Computed values

Calculations on Sr2CoZnO2S2 (space group P3m1) (on the lattice of Sr2CoZnO2Se2) with r2SCAN yield a magnetic moment per atom of 0.38 Bohr magnetons per atom.
With BEEF-vdW, we obtain for NiPt7 (space group #225) (ferromagnetic order) a magnetic moment per atom of 0.27 Bohr magnetons per atom.
Calculations on Fe4Ir8In3Ga (space group Pm-3m) (on the lattice of Fe4Co8In3Ga) with r2SCAN-L yield a magnetic moment per atom of 1.04 Bohr magnetons per atom.
Calculations on W3VCrN5 (space group R3m) (at 1.5 GPa) with HSE12s (remark: not the ground state) yield a magnetic moment per atom of 0.47 Bohr magnetons per atom.
With PBEsol, we obtain for Ga2Ti2Fe (space group #127) ((001)-plane biaxial strain: +3%) a magnetic moment per atom of 0.19 Bohr magnetons per atom.
Calculations on Rh3PtCo4 (space group #160) with PBEsol yield a magnetic moment per atom of 0.97 Bohr magnetons per atom.
Calculations on AgUSb2 (space group #129) with PBEsol+SOC yield a magnetic moment per atom of 0.51 Bohr magnetons per atom.
Calculations on ZnIrFeTi (space group #216) (ferromagnetic alignment) with PBEsol yield a magnetic moment per atom of 0.19 Bohr magnetons per atom.